| Compound | Symmetry | Theory | Formation energy [eV/atom] |
|---|---|---|---|
| LaRuSn | P4/nmm, No. 129 | LAK | -0.6 |
| Lu₂AsPO₈ | I4̄m2, No. 119 | LDA | -3.0 |